Calculated properties

Si(nPr)(OMe)3 adsorbed on bare β-Mo2N(001), adsorbed without dissociation, 0.69/nm² / rev-vdW-DF2 (remark: the surface is metastable, as it has a lower form) / length of the shortest adsorbate-to-surface O-Mo bond 2.15 angstrom
HCOOH on the (110) surface of molybdenum precovered with 8.0 chlorine atoms per nm², surface cell area 1.12 nm² / rev-vdW-DF2 / d(O_ads–Mo_surf), shortest 2.09 angstrom / d(C_ads–Mo_surf), shortest 2.31 angstrom / maximum O–C bond distance in the adsorbate 1.47 angstrom / intra-adsorbate C–H bond length 1.10 angstrom / intra-adsorbate O–H bond length 0.99 angstrom